At the PBE+D4 level, Zn3HgTe4 (P-43m) (P-42m order) (remark: doubtful: it includes the strain energy of another functional's geometry) shows a total-energy difference E − E(ordered P-43m) of -0.051 meV per atom. At the HSE06 level, Sn3SiC4 (P-43m) (P-42m order) shows a total-energy difference E − E(ordered P-43m) of 0.000 meV per atom. According to GFN1-xTB (tight binding), Al3InP4 (Amm2) (Imm2 order) has a total-energy difference E − E(ordered P-43m) of 3.861 meV per atom. According to PBEsol, GaB3P4 (Amm2) (Ima2 order) has a total-energy difference E − E(ordered P-43m) of 9.230 meV per atom. At the SCAN level, Au4Al5Ga3 (P-42m) (P-42m order with 42% unlike pairs) (remark: doubtful: it includes the strain energy of another functional's geometry) shows a total-energy difference E − E(ordered P-43m) of 10.58 meV per atom.